DFT results

formula  symmetry  system  method  remark  result
NiRh5Ir4  P4/mmm  -  optPBE-vdW  -  magnetic moment 0.00 μ_B/atom
AlV3Nb2  P6_3/mmc  (10-10) slab, 8.4 Å film  SG4  doubtful: it includes the strain energy of another functional's geometry  surface energy per unit area 2.84 J/m2
MnAgSe2  R3m  (11-20) slab, 5.5 Å film  PBEsol+DMFT  not the ground state  largest long-lived d-shell local moment in the paramagnetic state 4.117 μ_B; maximum short-time (τ = 0) d-shell moment 4.208 μ_B
CdZn4Se2Te3  Cm  (010) surface, 4.2 Å film  optB88-vdW  doubtful: it includes the strain energy of another functional's geometry  surface energy per unit area 0.35 J/m2
Hf3Zr2VN6  P4mm  neutral V vacancy, 48-atom cell  PBEsol  not the ground state  density of states within about 0.4 eV of the Fermi energy 0.340 states/eV per atom; near-EF spin polarization 13.69 %; total spin magnetic moment of the cell 3.804 μ_B; maximum local spin moment 1.141 μ_B
Ni3Sr2  P-3m1  (11-20) slab, 8.1 Å film  PBEsol  -  density of states within about 0.2 eV of the Fermi energy 1.203 states/eV per atom
VMnYSi2  I-4m2  (100) slab, 7.6 Å film  r²SCAN  doubtful  magnetic moment 0.78 μ_B/atom
Ba8Bi5Te  I-4  P substituting for Bi (site 2 of 2), 1 in 10  HSE06  doubtful: it includes the strain energy of another functional's geometry  substitution energy E_sub 0.22 eV
Nb2B3  Cmcm  (001) slab, 7.8 Å film  HSE06  -  E_vac − EF 4.12 eV
MoSTe  P6_3mc  S-site P (PS), 1 in 8  r²SCAN+D3(BJ)  -  a 3.364 angstrom; cell length c 12.87 angstrom; avg. dopant–NN distance (3 neighbors) 2.407 angstrom; relative change in volume per atom -0.660 %
AgBrCl  P21/m  -  OFR2  -  computed Eg 0.00 eV
HgCsFCl2  P2_1/m  (010) slab, 4.5 Å film  optB88-vdW  doubtful: it includes the strain energy of another functional's geometry  surface energy per unit area 0.26 J/m2
ZnFePO5  P-1  As substituting for P, 1 in 4  HSE06  -  substitution energy E_sub 3.93 eV
Mg2Sc3Ni2  Cmmm  (110) surface, 7.2 Å film  PBEsol  -  surface energy per unit area 1.43 J/m2
Bi2RbBr7  P-1  (110) slab, 12.7 Å film  PBEsol  -  surface energy per unit area 0.19 J/m2
Sr15Ba  P4/mmm  neutral Sr vacancy defect (VSr) (site 1 of 7), 32-atom cell  optB88-vdW  -  density of states within about 0.4 eV of the Fermi energy 1.431 states/eV per atom